| Compound | Space group | System | Method | Remark | Result |
|---|---|---|---|---|---|
| rhombohedral O5Pt3S | R3 | - | HSE06+D3(BJ) | - | directionally averaged hole effective mass (harmonic mean) 1.516 m_0; GH 56.20 GPa; Hill Young's modulus EH 138.2 GPa; ω_max(Γ) of the simulation cell 649.0 1/cm; E_mix (ref. PtO2 and PtS2, both P-3m1) 49.64 meV per atom; VRH Poisson's ratio 0.230 |
| BaSr3Mg2P4 | Cm | - | MACE-MPA-0 (machine-learned potential) | - | atomic volume 27.8 A^3/atom |
| tetragonal Au5Sn2 | P4/mmm | - | HSE06 | - | near-Fermi-level density of states (DOS, window half-width ≈ 0.2 eV) 0.287 states/eV per atom |
| Ba6S5Te | C2/m | +2.25% shear strain between [001] and [010] | PBEsol | - | lowest ω_opt(Γ) (< 0 if imaginary) 61.33 1/cm; ε∞ (isotropic average) 5.264; directionally averaged long-wavelength refractive index 2.294 |
| tetragonal HgO3Sr2 | I4/mmm | - | PBEsol+U | - | average electron effective mass 0.31 m_0 |
| orthorhombic H4KRb2Tl | Cmmm | - | r²SCAN | - | ΔEf -0.08 eV/atom |
| Ba2IrPtO6 | Fm-3m | - | PBEsol | not the ground state | atomic volume 13.3 A^3/atom |
| tetragonal ordered Zr2Ge0.5Si0.5 | I422 | -4.5% (100) biaxial strain | MACE-MPA-0 (machine-learned potential) | - | ΔE vs. the undeformed cell 59.34 meV per atom; mean in-plane normal stress in the tension-positive convention -11.35 GPa |
| ZrTiO4 | C2 | - | r²SCAN | - | shortest O nearest-neighbour distance 1.869 angstrom; distance from oxygen to the furthest atom in its first coordination sphere 2.171 angstrom |
| MgTlCl3 | Pm-3m | - | DSH | - | calculated lowest direct band-gap energy E_dir 6.478 eV |
| tetragonal AsGeRu2Sr | I4mm | - | PBEsol | - | bulk modulus B 98 GPa |
| tetragonal IrPt3Si2 | P-4m2 | - | PBEsol | - | D_calc 15.38 g/cm3; avg. NN distance rNN 2.436 angstrom; lattice parameter along the a axis 3.990 angstrom; c 5.654 angstrom; mean distance d_avg of the 4 nearest atoms from the Ir site 2.417 angstrom |
| tetragonal ordered Cs0.5Rb0.5KS | P4mm | - | PET-MAD-S 1.6 (machine-learned potential) | - | elastic modulus C44 5.15 GPa; VRH Poisson's ratio 0.319; isotropic aggregate VP 3.079 km s⁻¹; transverse wave speed cT in a polycrystalline solid 1.587 km s⁻¹; elastic Debye temperature θD 162.1 K |
| rhombohedral CrNY2 | R-3m | +3% (0001) biaxial strain | HSE06 | without LO-TO splitting | ω_max(Γ) 326 1/cm |
| tetragonal Pd2RhSc | P4/mmm | - | HSE06 | - | near-Fermi-level density of states (DOS, window half-width ≈ 0.2 eV) 0.744 states/eV per atom; average Fermi velocity 4.327 10⁵ m/s; GH 69.40 GPa; Hill Young's modulus EH 183.1 GPa; elastic modulus C11 231.1 GPa; elastic modulus C12 136.8 GPa |
| trigonal Ag2B | P-3m1 | - | PET-OMat-S (machine-learned potential) | - | ΔEf 0.24 eV/atom |